{"compound": "cubic carborundum", "space_group": "F-43m", "system": "substitutional F on the C site at the C-core 90° Shockley partial, Burgers vector 1/6⟨112⟩, line along ⟨110⟩, glide plane (111), core structure: glide set, with the double-period reconstruction, one defect per 12.3 Å of line", "method": "dielectric-dependent r2SCAN hybrid on r2SCAN geometries", "remark": "the same calculation in r2SCAN missed its lab check in Si", "Eb to the dislocation (Eb > 0 attractive), EF at midgap, q_core = +1, q_bulk = +2 [eV]": 3.70}
{"compound": "cubic cadmium(II) telluride", "space_group": "F-43m", "system": "substitutional N on the Te site at the Cd-core 30° Shockley partial, Burgers vector 1/6⟨112⟩, line along ⟨110⟩, glide plane (111), core structure: glide set, unreconstructed, one defect per 18.5 Å of line", "method": "HSE06 on r2SCAN geometries", "remark": "the same calculation in r2SCAN missed its lab check in Si; includes the potential of a charged line, which depends on the cell", "defect–dislocation binding energy for q = -1, positive for attraction [eV]": 0.73}
{"compound": "hexagonal aluminium nitride", "space_group": "P63mc", "system": "Se substituting for N at a mixed (a+c) threading dislocation, Burgers vector b = 1/3⟨11-23⟩, ξ ∥ [0001], glide plane (1-100), most stable core structure found, defect spacing of 10.0 Å along the dislocation line", "method": "HSE06 on r2SCAN geometries", "remark": "the same calculation in r2SCAN missed its lab check in Si; the core shifts or is rebuilt, so it depends on the defects' spacing; may not be converged with the cell's size", "dislocation binding energy for a Fermi level 1.35 eV above the valence band maximum, positive if attractive [eV]": 3.14, "dislocation binding energy for a Fermi level 4.15 eV above the valence band maximum, positive if attractive [eV]": 5.60}
{"compound": "Ge", "space_group": "Fd-3m", "system": "Pd on Ge's site at the 30° Shockley partial, Burgers vector 1/6⟨112⟩, line along ⟨110⟩, glide plane (111), core structure: glide set, with its core atoms paired along the line, one defect per 16.1 Å of line", "method": "r2SCAN", "remark": "this method missed its lab check in Si", "Eb to the dislocation (Eb > 0 attractive), EF at midgap, q_core = -1, q_bulk = 0 [eV]": 1.01, "defect–dislocation binding energy for q = 0, positive for attraction [eV]": 1.02, "defect–dislocation binding energy for q = -1, positive for attraction [eV]": 1.15}
{"compound": "cubic gallium(III) antimonide", "space_group": "F-43m", "system": "substitutional Cd on the Ga site at the Sb-core 30° Shockley partial, Burgers vector 1/6⟨112⟩, line along ⟨110⟩, glide plane (111), core structure: glide set, with its core atoms paired along the line, one defect per 17.3 Å of line", "method": "HSE06 on r2SCAN geometries", "remark": "the same calculation in r2SCAN missed its lab check in Si; includes the potential of a charged line, which depends on the cell; an electronic state is unsure", "dislocation binding energy for a Fermi level 0.1 eV above the valence band maximum, positive if attractive [eV]": 0.44, "dislocation binding energy for a Fermi level 0.65 eV above the valence band maximum, positive if attractive [eV]": 0.44}
{"compound": "cubic gallium monoarsenide", "space_group": "F-43m", "system": "O_i at the Ga core of the vacancy-type Frank partial, (111) stacking fault bounded by a 1/3⟨111⟩ partial running along ⟨110⟩, minimum-energy core found, linear defect density 1 per 16.0 Å", "method": "HSE06 on r2SCAN geometries", "remark": "the same calculation in r2SCAN missed its lab check in Si", "defect–dislocation binding energy for q = 0, positive for attraction [eV]": 1.40, "defect–dislocation binding energy for q = -2, positive for attraction [eV]": 2.05}
{"compound": "cubic elemental silicon", "space_group": "Fd-3m", "system": "W_Si at the 90° Shockley partial, Burgers vector 1/6⟨112⟩, line along ⟨110⟩, glide plane (111), core structure: glide set, with the single-period reconstruction, one defect per 15.4 Å of line", "method": "r2SCAN", "remark": "this method missed its lab check; the clean core has a lower form, which was corrected for", "defect–dislocation binding energy for q = 0, positive for attraction [eV]": 1.22, "defect–dislocation binding energy for q = -1, positive for attraction [eV]": 1.57}
{"compound": "cubic elemental tantalum", "space_group": "Im-3m", "system": "Mg_Ta at the 71° mixed 1/2⟨111⟩ dislocation, b = 1/2⟨111⟩, ξ ∥ ⟨111⟩, (110) glide plane, defect repeated periodically every 8.5 Å along the line", "method": "PBEsol", "remark": "the same calculation in r2SCAN missed its lab check", "Eb to the dislocation, positive if attractive [eV]": 0.26}
{"compound": "InP", "space_group": "F-43m", "system": "Si on P's site at the In core of the perfect 60° dislocation, Burgers vector 1/2⟨110⟩, line along ⟨110⟩, glide plane (111), core structure: glide set, with a 5/7 ring and a single period, one defect per 16.7 Å of line", "method": "HSE06 on r2SCAN geometries", "remark": "the same calculation in r2SCAN missed its lab check in Si; includes the potential of a charged line, which depends on the cell", "defect–dislocation binding energy for q = -1, positive for attraction [eV]": 0.73}
{"compound": "cubic gallium monophosphide", "space_group": "F-43m", "system": "P-core undissociated 60° dislocation with Si on the Ga site,, Burgers vector 1/2⟨110⟩, line along ⟨110⟩, glide plane (111), core structure: glide set, with a 5/7 ring and a single period, one defect per 15.4 Å of line", "method": "dielectric-dependent r2SCAN hybrid on r2SCAN geometries", "remark": "the same calculation in r2SCAN missed its lab check in Si; includes the potential of a charged line, which depends on the cell", "defect–dislocation binding energy for q = +1, positive for attraction [eV]": 0.63}
{"compound": "hexagonal zinc monoxide", "space_group": "P63mc", "system": "Zn vacancy at the threading screw (c-type) dislocation, screw dislocation, b = [0001], line parallel to b, lowest-energy core configuration found, 1 defect per 10.4 Å of dislocation length", "method": "dielectric-dependent r2SCAN hybrid on r2SCAN geometries", "remark": "the same calculation in r2SCAN missed its lab check in Si", "Eb to the dislocation (Eb > 0 attractive), EF at midgap, q_core = 0, q_bulk = -2 [eV]": 3.52}
{"compound": "cubic columbium", "space_group": "Im-3m", "system": "substitutional Re on the Nb site at the 1/2⟨111⟩ edge dislocation, b = 1/2⟨111⟩, ξ ∥ ⟨112⟩, (110) glide plane, defect repeated periodically every 8.0 Å along the line", "method": "RPBE on PBEsol geometries", "remark": "the same calculation in r2SCAN missed its lab check in other metals; only the best place tried, as it's hardly bound or is repelled", "Eb to the dislocation, positive if attractive [eV]": -0.06}
{"compound": "cubic boron monophosphide", "space_group": "F-43m", "system": "substitutional In on the B site at the P-core 30° Shockley partial, Burgers vector 1/6⟨112⟩, line along ⟨110⟩, glide plane (111), core structure: glide set, with its core atoms paired along the line, one defect per 12.8 Å of line", "method": "HSE06 on r2SCAN geometries", "remark": "the same calculation in r2SCAN missed its lab check in Si", "dislocation binding energy for a Fermi level 0.16 eV above the valence band maximum, positive if attractive [eV]": 1.46, "dislocation binding energy for a Fermi level 1.68 eV above the valence band maximum, positive if attractive [eV]": 1.54}
{"compound": "cubic carbon", "space_group": "Fd-3m", "system": "Na interstitial at the Lomer dislocation, Burgers vector 1/2⟨110⟩, line along ⟨110⟩, glide plane (001), core structure: 5/7 ring, one defect per 10.1 Å of line", "method": "dielectric-dependent r2SCAN hybrid on r2SCAN geometries", "remark": "the same calculation in r2SCAN missed its lab check in Si; the crystal between the cell's cores is strongly sheared", "Eb to the dislocation (Eb > 0 attractive), EF at midgap, q_core = 0, q_bulk = +1 [eV]": 10.19}
{"compound": "cubic aluminium arsenide", "space_group": "F-43m", "system": "substitutional Be on the Al site at the As-core 30° Shockley partial, Burgers vector 1/6⟨112⟩, line along ⟨110⟩, glide plane (111), core structure: glide set, with its core atoms paired along the line, one defect per 16.1 Å of line", "method": "r2SCAN", "remark": "this method missed its lab check in Si; includes the potential of a charged line, which depends on the cell", "defect–dislocation binding energy for q = -1, positive for attraction [eV]": 0.31}
{"compound": "cubic aluminium antimonide", "space_group": "F-43m", "system": "substitutional Si on the Al site at the Sb-core 30° Shockley partial, Burgers vector 1/6⟨112⟩, line along ⟨110⟩, glide plane (111), core structure: glide set, with its core atoms paired along the line, one defect per 17.5 Å of line", "method": "HSE06 on r2SCAN geometries", "remark": "the same calculation in r2SCAN missed its lab check in Si; the core shifts or is rebuilt, so it depends on the defects' spacing; includes the potential of a charged line, which depends on the cell", "Eb to the dislocation (Eb > 0 attractive), EF at midgap, q_core = -1, q_bulk = +1 [eV]": 0.33, "defect–dislocation binding energy for q = +1, positive for attraction [eV]": 0.06, "defect–dislocation binding energy for q = -1, positive for attraction [eV]": 1.53}
{"compound": "cubic boron monoarsenide", "space_group": "F-43m", "system": "substitutional O on the As site at the As-core 90° Shockley partial, Burgers vector 1/6⟨112⟩, line along ⟨110⟩, glide plane (111), core structure: glide set, with the double-period reconstruction, one defect per 13.5 Å of line", "method": "HSE06 on r2SCAN geometries", "remark": "the same calculation in r2SCAN missed its lab check in Si; includes the potential of a charged line, which depends on the cell; an electronic state is unsure", "dislocation binding energy for a Fermi level 0.13 eV above the valence band maximum, positive if attractive [eV]": 2.59, "dislocation binding energy for a Fermi level 0.89 eV above the valence band maximum, positive if attractive [eV]": 3.67}